PET-MAD-S 1.6+D3(BJ) (machine-learned potential) run on rhombohedral RaSnH6 (R-3) (remark: without LO-TO splitting) finished: maximum zone-center phonon frequency (no LO-TO splitting) = 1623 1/cm
r²SCAN run on orthorhombic NiFe6Ge6 (Immm) finished: net spin moment = 1.03 Bohr magnetons per atom